PrAu2Si2 in I4/mmm by DFT-r2SCAN → reflectance (λ = 450 nm) 51 %, reflectance (λ = 550 nm) 49 %, reflectance (λ = 633 nm) 50 %, reflectance (λ = 650 nm) 50 %
SrAuZnSi2 in I-4m2 by DFT-r2SCAN → ΔH_f -0.5 eV atom⁻¹
C2H12N6O6S2Zn in Fdd2 by r²SCAN+rVV10 → modulus of rigidity (G) 10.3 GPa, elastic modulus 27.9 GPa, transverse contraction ratio 0.35, D_calc 1.91 g/cm3, hydrostatic bulk modulus 30.8 GPa, A_U 1.3
ScHf5Rh6 in Cmmm by DFT-r2SCAN → reflectance (λ = 450 nm) 31 %, reflectance (λ = 550 nm) 32 %, reflectance (λ = 633 nm) 52 %, reflectance (λ = 650 nm) 55 %
Tl3Sr2PaSe6 in C2/m by r²SCAN+rVV10 → average volume per atom 31 Å^3/atom
AgZnAl2 in P4mm by DFT-r2SCAN → L* value 91, a* (CIELAB colour) -2, yellowness (b*) -2, colour coordinate C* (CIELAB) 2
Ni2CuZn in I4/mmm by DFT-r2SCAN → ω_p 6.04 eV, root-mean-square Fermi velocity 5.39 ×10⁵ m/s, ρ_0 × λ 7.77 ×10⁻¹⁶ Ω m², lowest free-carrier plasma energy 5.63 eV, ħω_p (max) 6.80 eV, figure of merit ρλ along the optimal transport axis 6.57 ×10⁻¹⁶ Ω m²
La3CrS6 in Pnnm by DFT-r2SCAN → 5d orbital population per La atom (occupied states) 1.8, 4f orbital population per La atom (occupied states) 0.2, occupied La 4f band center relative to the valence band maximum -1.87 eV, 3d orbital population per Cr atom (occupied states) 4.6, occupied Cr 3d band center relative to the valence band maximum -2.14 eV, 3p orbital population per S atom (occupied states) 4.7
La2Ni4Ga3Sn in P-4m2 by DFT-r2SCAN → average Bader volume of La 21.4 Å3, average Bader volume of Ni 16.4 Å3, average Bader volume of Ga 17.0 Å3, average Bader volume of Sn 21.5 Å3
ZrFeGe3 in Pbcm by DFT-r2SCAN → principal EFG component V_zz at the Zr site 2.30 ×10²¹ V/m², asymmetry parameter of the electric field gradient at Zr 0.98, unsigned quadrupole coupling constant (QCC) of Zr 9.78 MHz, highest NQR transition frequency for Zr 2.60 MHz, principal EFG component V_zz at the Fe site 3.34 ×10²¹ V/m², asymmetry parameter of the electric field gradient at Fe 0.88
Li4Fe3Cr3Nb2O16 in Cm by r²SCAN+U → magnetization 0.32 T
Ce2BiSbTe2 in P-4m2 by r²SCAN+rVV10 → net spin moment 0.0 Bohr magnetons per atom
C18H6F18N2 in P-1 by r²SCAN+rVV10 shifted to the HSE06 gap → direct absorption onset at α = 1 μm⁻¹ 4.17 eV, theoretical excess of the optical onset over the energy gap 0.17 eV, direct absorption onset at α = 10 μm⁻¹ 4.17 eV, coefficient of direct absorption for 589 nm light 0.00 per μm, η_max of an ideal 0.5 μm thick solar cell (direct transitions only) 0.0 %
RbAc2CuS4 in Cmcm by r²SCAN+rVV10 → 4p orbital population per Rb atom (occupied states) 6.0, occupied Rb 4p band center relative to the valence band maximum -10.61 eV, 3d orbital population per Cu atom (occupied states) 9.8, occupied Cu 3d band center relative to the valence band maximum -1.28 eV, 6d orbital population per Ac atom (occupied states) 1.8, 5f orbital population per Ac atom (occupied states) 0.5
AgZr4S8 in R-3m by DFT-r2SCAN → L* value 64, a* (CIELAB colour) -3, yellowness (b*) 0.00, colour coordinate C* (CIELAB) 3
Ca5Zn4 in C2/m by DFT-r2SCAN → Fermi-level DOS projected onto Ca 3d orbitals (per eV per Ca atom) 0.74, Fermi-level DOS projected onto Zn 3d orbitals (per eV per Zn atom) 0.006
Rb2NaNbS4 in P-1 by r²SCAN+rVV10 → m_e* at 11° from [011] 1.9 m0, m_e* at 22° from [11−1] 2.1 m0, m_e* (20° from [100]) 2.7 m0
TaNb4W4 in I4/mmm by DFT-r2SCAN → width of the hyperbolic frequency range 0.00 eV, average interband dielectric loss factor ε″ over the 800–2500 nm band 39
TlNpBr4 in C2/c by r²SCAN+rVV10 → magnetization 0.22 T
CsICl2 (cesium dichloroiodide) in R-3m by r²SCAN+rVV10 → m_h* (ab plane) 6.4 m0, c-axis hole effective mass 1.7 m0
Ba6Te3SeI2 in C2/m by r²SCAN+rVV10 → average Bader volume of Ba 30.3 Å3, average Bader volume of Te 54.3 Å3, average Bader volume of Se 46.3 Å3, average Bader volume of I 51.7 Å3
LaRh2Al3 in P6/mmm by DFT-r2SCAN → imaginary part of the interband dielectric function at 3 eV 6.5, imaginary part of the interband dielectric function at 5 eV 7.8
CsFePdF6 in P312 by r²SCAN+U → principal EFG component V_zz at the F site 6.94 ×10²¹ V/m², asymmetry parameter of the electric field gradient at F 0.97
NbTe3 in Cmcm by r²SCAN+rVV10 → L* value 70, a* (CIELAB colour) 1, yellowness (b*) -6, colour coordinate C* (CIELAB) 6